crystal  symmetry  system  functional  remark  result  experiment
HfTi3O8  Immm  -  rSCAN  -  calculated widest gap near the Fermi level 2.343 eV; calculated gap between filled and empty levels 2.343 eV  -
FeCoPd2(110)  Pmmm  slab thickness = 6.6 Å  r²SCAN  doubtful: it includes the strain energy of another functional's geometry  surface energy 1.70 J/m²  -
cesium lead iodide dibromide  P4/mmm  -  HSE06@PBE  -  calculated band gap 1.88 eV  -
Si7Ge6Sn  Cm  neutral H interstitial, 42-atom cell  AM05  doubtful  net spin moment of the cell 0.347 μB; largest spin moment on one atom 0.079 μB  -
SnSi3  Pmma  -  SCAN  -  density of states within about 0.4 eV of the Fermi level 0.107 states/eV per atom  -
Hf3Nb2Al3  P6_3/mcm  -  PBE  -  density of states within about 0.4 eV of the Fermi level 0.704 states/eV per atom  -
beta-tin(IV) nitride  -  -  PET-OMAD-S+D3(BJ) (machine-learned potential)  -  volume 16.3 Å³ per atom  -
SrTa2NbC6  Cm  -  PET-MAD-S 1.6 (machine-learned potential)  -  volume 12.5 Å³ per atom  -
Co2NiSi6(100)  I4/mmm  slab thickness = 7.5 Å  r²SCAN  -  density of states at the Fermi level 0.544 states/eV per atom  -
Sn3H  -  2D slab, F substitution at the outermost H sites  HSE06+D3(BJ)  -  calculated band gap 0.00 eV  -
BeCdSeS  Pmm2  neutral S vacancy, 32-atom cell, from the pure elements  SevenNet-l3i5 (machine-learned potential)  -  defect formation energy 2.21 eV  -
hafnium oxysulfide  P2_13  -  PW91  doubtful: it includes the strain energy of another functional's geometry  energy of formation -2.63 eV per atom  -
HfZr3  P63/mmc  (0001) surface, 10.2 Å film  WC  -  density of states within about 0.2 eV of the Fermi level 1.456 states/eV per atom  -
HfTaC2(11-20)  R-3m  slab thickness = 7.9 Å  SevenNet-0 (machine-learned potential)  -  surface energy 2.95 J/m²  -
PdAu4  C2/m  (001) surface, 6.0 Å film  EAM (force field)  -  surface energy 1.15 J/m²  -
LaY5Nb2O14  C2/m  -  SevenNet-0 (machine-learned potential)  -  volume 13.7 Å³ per atom  -
BiRuO3  R3c  point defect Sn_Bi, site fraction 1/6  PET-MAD-S 1.6 (machine-learned potential)  -  substitution energy -0.29 eV  -
CoNiGeSi(010)  P2_1/m  slab thickness = 8.1 Å  PBE  -  surface energy 1.77 J/m²  -
B2 IrAl  Pm-3m  (110) surface, 10.6 Å film  PBE  doubtful: it includes the strain energy of another functional's geometry  surface energy 1.80 J/m²  -
Nb2CN  Imma  neutral point defect N_C (site 2 of 2), 32 atoms per supercell  SCAN  -  density of states within about 0.4 eV of the Fermi level 0.351 states/eV per atom  -
InGaAl2O6  R3  Sn substituting for In, 1 in 4  PBE+D3  doubtful: it includes the strain energy of another functional's geometry  substitution energy 1.85 eV  -
TiNbCo4  F-43m  substitutional vanadium impurity at the Nb site, site fraction 1/4  PBEsol  -  density of states within about 0.4 eV of the Fermi level 1.501 states/eV per atom; spin polarisation near the Fermi level -5.79 %  -
potassium metal  Im-3m  -  PBEsol  -  density of states within about 0.4 eV of the Fermi level 0.759 states/eV per atom; shear modulus (Hill average) 1.30 GPa; Young's modulus (Hill average) 3.49 GPa; elastic constant C11 4.19 GPa; elastic constant C12 3.48 GPa; elastic constant C44 2.86 GPa  shear modulus = 1.3 GPa (bcc), Young's modulus = 3.5 GPa, C11 = 3.7 GPa (300 K), C12 = 3.18 GPa (bcc, single crystal), C44 = 1.9 GPa (300 K)
Be2MnCo(110)  Fm-3m  slab thickness = 3.7 Å  optB88-vdW  -  work function 4.78 eV  -